With r2SCAN+rVV10, we obtain for SnHf3O8 [No. 2] (partner: Al(111), face: (1 0 0)) a work of adhesion to Al(111) by r2SCAN+rVV10 of 2.15 J/m², a wetting ratio with Al(111) by r2SCAN+rVV10 of 0.98 and an energy of the interface with Al(111) by r2SCAN+rVV10 of 1.03 J/m².
With r2SCAN+rVV10, we obtain for GeNbTe6 [No. 12] a work of adhesion to Al(111) by r2SCAN+rVV10 of 0.57 J/m², an energy of the interface with Al(111) by r2SCAN+rVV10 of 0.72 J/m² and a wetting ratio with Al(111) by r2SCAN+rVV10 of 0.259.
With r2SCAN+rVV10, we obtain for β-ThSi2 (partner: Al(111), face: (1 1 0)) a work of adhesion to Al(111) by r2SCAN+rVV10 of 1.52 J/m², a wetting ratio with Al(111) by r2SCAN+rVV10 of 0.69 and an energy of the interface with Al(111) by r2SCAN+rVV10 of 0.73 J/m².
With r2SCAN+rVV10, we obtain for In2Sc4O [No. 139] a work of adhesion to Al(111) by r2SCAN+rVV10 of 1.89 J/m², an energy of the interface with Al(111) by r2SCAN+rVV10 of 0.13 J/m² and a wetting ratio with Al(111) by r2SCAN+rVV10 of 0.862.
With r2SCAN+rVV10, we obtain for ZrSiO4 [I41/amd] a work of adhesion to Al(111) by r2SCAN+rVV10 of 1.17 J/m², an energy of the interface with Al(111) by r2SCAN+rVV10 of 1.56 J/m² and a wetting ratio with Al(111) by r2SCAN+rVV10 of 0.532.
Calculations on BaMg3Ge2 [C2/m] with r2SCAN+rVV10 yield a work of adhesion to Al(111) by r2SCAN+rVV10 of 1.32 J/m².